* gas-phase ion-pair formation e⁻ + PCl2(OSiMe3) → PCl(OSiMe3)⁺ + Cl⁻ + e⁻: CCSD(T)//ωB97X-D3(BJ) (remark: not checked against measurements) Eth (thermochemical, 0 K) 7.06 eV
* bilayer of MoSiGeN4 (N-Ge-N-Mo-N-Si-N from the bottom) on MoSi2N4 midway between AbBcBbA BcCaCcB and AbBcBbA CaAbAaC stacking, stacking listed bottom to top, anions in uppercase, layers strained to a common in-plane lattice constant: HSE06-D3(BJ) on r²SCAN+rVV10 geometries (remark: not checked against measurements) ΔV (top vacuum − bottom vacuum) 600.4 mV
* amorphous In-Ga-Zn oxide (In:Ga:Zn = 2:1:2), O atom (bonded to 1 In and 2 Ga; 3.43 Å from the defect) at an O vacancy (charge +2; the missing O was bonded to 2 In and 1 Ga; nearest metals Ga at 2.0 Å, In at 2.4 Å, In at 2.4 Å, Zn at 3.1 Å and Ga at 3.3 Å): LAK on r²SCAN geometries (remark: such values missed their lab check; a learned potential made the glass) ¹⁷O quadrupolar coupling constant C_Q 4.80 MHz
* interstitial hydrogen in amorphous indium tungsten oxide (In:W = 14:1): HSE (remark: a learned potential made the glass; the activation energy is too high, to judge by measurements on In-Ga-Zn oxides) sample-to-sample σ of the long-range Em referenced to the deepest site, q = +1 0.18 eV
* MoCl5 adsorbed on Si-terminated Mo3Si(110) precovered with 3.0 N(CH3)2 per nm², 1.35 nm² cell: RPBE//rev-vdW-DF2 (remark: the same calculation in rev-vdW-DF2 missed its lab check on clean surfaces; the layer rearranges into a higher form than its reference, and a lower one may exist; it may split as it lands) change in adsorption energy relative to the clean surface (positive = weaker binding) 1.43 eV
* O vacancy near the interface of monoclinic ZrO2 with its (001) face on amorphous SiO2, 3.5 Å into the monoclinic ZrO2 from interface 2, at a site bonded to 3 Zr, Fermi level at the VBM of monoclinic ZrO2, against O2 molecules: HSE (remark: one site in one model; a nearby site is lower; a lower state of another sort isn't counted; not checked against measurements) formation energy (q = +1) 2.15 eV
* amorphous In-Ga-Zn oxide (In:Ga:Zn = 1:1:4), O atom (bonded to 1 In and 3 Zn; 3.90 Å from the defect) at an O vacancy with one H 3.6 Å away (charge -1; as H on metal; the missing O was bonded to 2 In and 2 Zn; the metals nearest to the vacant site are In at 1.8 Å, In at 2.1 Å, Zn at 2.3 Å, Zn at 2.4 Å and In at 3.5 Å): r²SCAN (remark: not checked against measurements; a learned potential made the glass; it may ionize in a larger cell; metals trap two of the electrons, and in HSE06 such forms are almost never as stable as charge +1; without the cell's charged background, about 0.2 eV higher per unit of positive charge; with the core hole its sign may differ) O 1s XPS binding energy shift (initial-state approximation) referenced to the mean of all O sites in the defect-free film 0.34 eV, initial-state oxygen 1s core-electron binding energy minus that of the same atom without the defect 0.10 eV
* Si2N2O (space group Cmc21), B on Si's site next to C on N's site, in its lowest form at each charge: DD-r²SCAN (remark: not checked against measurements) V_rel (q = 0) -9.6 Å³, strain derivative of the formation energy in charge state 0 under tensile biaxial strain in the (001) plane 229 meV/%, formation energy change per unit tensile strain under [100] uniaxial stress, defect charge 0 160 meV/%
* decomposition step of surface-bound cyclic CH(CH2CH3)CH2CH2CH2CH2 to cyclic C(CH2CH3)CH2CH2CH2CH2 plus adsorbed H on Ir(100): optB88-vdW//rev-vdW-DF2 (remark: the same calculation in rev-vdW-DF2 missed its lab check) activation energy from the adsorbed reactant 0.76 eV, saddle-point energy with respect to the gaseous reactant -0.26 eV
* EtOH adsorbed on bare tetragonal SrTiO3(001), TiO2-ended, molecular adsorption, coverage 0.83 nm⁻²: ωB97M-V//r²SCAN+rVV10 (remark: the real surface's reconstruction is left out) adsorption energy E_ads (negative = exothermic) -1.27 eV
* cuprite (Cu2O), Zn-vacancy pair (Zn_Cu–V_O), charge -1, atom: Cu with 1 O at 1.94 Å, 2 Cu at 2.34 to 2.38 Å and 1 Zn at 2.58 Å, 1.5 Å from the defect: r²SCAN ΔSCF (remark: such values missed their lab check, which had only other elements; less sure, as charge may have moved towards the hole) Cu 2p core-level binding energy shift from the defect-free crystal -0.59 eV, final-state contribution to the Cu 2p core-level shift relative to the perfect crystal -0.18 eV
* a-InGaZnO4 at a low density of 4.75 g/cm³, Zn atom (neighbours O at 1.93, 2.01 and 2.08 Å; H at 1.58 Å; nearest metal Zn at 3.07 Å; 1.58 Å from the defect) at two interstitial H from a split H2 (charge 0; as one H on metal and a hydroxyl; the metals nearest to either H are Zn at 1.6 Å, Ga at 2.5 Å, Zn at 2.5 Å, Ga at 3.2 Å and In at 3.7 Å): LAK ΔSCF on r²SCAN geometries (remark: not checked against measurements; a learned potential made the glass) Zn 2p core-level binding energy shift relative to the Zn average in the defect-free film -0.49 eV
* gaseous Co(EtCp)2, name: bis(ethylcyclopentadienyl)cobalt: binary-encounter-Bethe (BEB) theory on G0W0 levels//ωB97X-D3(BJ) (remark: not checked against measurements) total cross section for ionization by electron impact at 8 eV 0.346 Å², total cross section for ionization by electron impact at 10 eV 1.58 Å², total cross section for ionization by electron impact at 12 eV 3.12 Å², total cross section for ionization by electron impact at 15 eV 7.32 Å², total cross section for ionization by electron impact at 20 eV 15.7 Å², total cross section for ionization by electron impact at 30 eV 28.1 Å²
* gaseous Ni(CH2CHCH2)Br: ωB97M-V//ωB97X-D3(BJ) spin-splitting energy E(S = 1) − E(S = 0) 25.8 kJ/mol
* bare Rh(111), Ga atom (in a molecule with no bond to the surface; bonded to 3 C) of intact adsorbed GaEt3, coverage 1.01 per nm²: r²SCAN ΔSCF on r²SCAN+rVV10 geometries (remark: not checked against measurements; at best metastable, as a reacted form is lower; a charge-transfer final state, so the main line may lie higher) ΔBE(Ga 2p3/2) + Φ(adsorbate-free surface), relative to Ga coordinated to 3 C in gaseous GaEt3 -0.51 eV, final-state (screening) part of the Ga 2p3/2 shift (relative to Ga bonded to 3 C in gaseous GaEt3, after adding the adsorbate-free surface's work function) -2.17 eV
* oxidation of the Si–H bond in the silicon cluster model SiH(SiH3)2–H by HO2⁻ in aqueous solution, multistep oxidation pathway, [etchant] = 1 M, without additional explicit water: DLPNO-CCSD(T)/CBS//B3LYP-D4 plus ωB97M-V/SMD solvation (remark: this method missed its lab check; with so few waters the barrier may be far off) free energy of activation ΔG_act (25 °C, max. rise from reactants or any prior minimum) 42.4 kJ/mol, log10 of the reaction rate per bond in 1/s from the Eyring equation at 25 °C with 1 M etchant 5.4